DFT results

According to r2SCAN+D3(BJ), B replacing Zn in Cs₃ZnH₅ (cesium zinc hydride) (I4/mcm, #140) (substituted fraction x = 1/4) has a substitution energy of 0.82 eV.
According to HSE06, Rb₂KRhCl₆ (rubidium potassium rhodium chloride) (P-3m1, #164) has a calculated band gap of 3.64 eV.